{"compound": "BaCo6Ni3As5", "space_group": "P63/mmc", "method": "PBE", "cell parameter a [angstrom]": 6.920, "lattice constant c [angstrom]": 10.63}
{"compound": "monoclinic HfWO5", "space_group": "Pm", "method": "r2SCAN", "cell parameter a [angstrom]": 3.877, "b [angstrom]": 3.794, "lattice constant c [angstrom]": 6.543, "mass density [g/cm3]": 7.715, "mean nearest-neighbor separation [angstrom]": 1.893}
{"compound": "tetragonal Ti2Cu2WRu3", "space_group": "P4mm", "method": "PBEsol", "density of states N(E) averaged over approximately E_F ± 0.2 eV [states/eV per atom]": 0.677, "shear modulus (VRH average) [GPa]": 92.89, "polycrystalline Young's modulus (Hill) [GPa]": 244.9, "elastic stiffness c11 [GPa]": 294.5, "elastic stiffness c12 [GPa]": 168.6, "elastic stiffness c13 [GPa]": 191.8}
{"compound": "monoclinic CoPt4Ni3Si4", "space_group": "Pm", "method": "BEEF-vdW", "density of states N(E) averaged over approximately E_F ± 0.4 eV [states/eV per atom]": 0.308}
{"compound": "cubic Cu5O8", "space_group": "F-43m", "method": "r2SCAN+rVV10", "remark": "doubtful", "density of states N(E) averaged over approximately E_F ± 0.4 eV [states/eV per atom]": 0.492, "spin polarization near the Fermi level [%]": 88.16, "largest single-site spin moment (m_max) [Bohr magnetons]": 0.739}
{"compound": "tetragonal BeMn3Te4", "space_group": "P-4m2", "system": "+2.25% uniaxial strain along [110]", "method": "HSE06", "calculated band gap [eV]": 2.48}
{"compound": "tetragonal Y2PtAuGa4Al8", "space_group": "I4/mmm", "method": "PBEsol", "atomic volume [Å3/atom]": 18.2}
{"compound": "tetragonal BeCN2", "space_group": "I-42d", "method": "r2SCAN", "calculated band gap [eV]": 4.86}
{"compound": "trigonal IrRu4Ag3", "space_group": "P3m1", "method": "PET-OMat-S (machine-learned potential)", "elastic stiffness c44 [GPa]": 36.42, "ν_VRH": 0.322, "longitudinal wave speed c_L in a polycrystal [km/s]": 4.671, "transverse sound velocity v_t of the polycrystalline aggregate [km/s]": 2.396, "elastic Debye temperature θ_D [K]": 322.6}
{"compound": "orthorhombic Sr4PdAu3", "space_group": "Pmm2", "system": "-0.75% uniaxial strain along [001]", "method": "r2SCAN", "cell parameter a [angstrom]": 4.322, "b [angstrom]": 4.685, "lattice constant c [angstrom]": 11.44, "mass density [g/cm3]": 7.515, "mean nearest-neighbor separation [angstrom]": 3.066, "minimum first-shell coordination distance d_min of Au [angstrom]": 2.872}
{"compound": "Cs2BaSrTe2F2", "space_group": "P4mm", "system": "at 4.5 GPa", "method": "PBEsol", "atomic volume [Å3/atom]": 27.9}
{"compound": "Fe3AlInSi3", "space_group": "P-1", "method": "evGW0@r2SCAN", "calculated direct band gap [eV]": 0.849}
{"compound": "monoclinic ZrS3 (zirconium trisulfide)", "space_group": "P2_1/m", "system": "+4.5% shear strain between [001] and [010]", "method": "r2SCAN", "calculated direct band gap [eV]": 1.508, "lab value": "unstrained ZrS3 (ZrSe3 type, P21/m): smallest direct gap = 2.57 eV (single crystal, E perpendicular to b, optical absorption)"}
{"compound": "hexagonal V2GaB", "space_group": "P6_3/mmc", "method": "PET-OMAD-S (machine-learned potential)", "remark": "without LO-TO splitting", "top zone-centre optical mode [cm^-1]": 774}
{"compound": "orthorhombic Pt5Al7", "space_group": "Amm2", "method": "MACE-MPA-0 (machine-learned potential)", "atomic volume [Å3/atom]": 15.3}
{"compound": "tetragonal MgCu2I4", "space_group": "I-42m", "method": "PBEsol", "electron effective mass m* [m_0]": 0.21}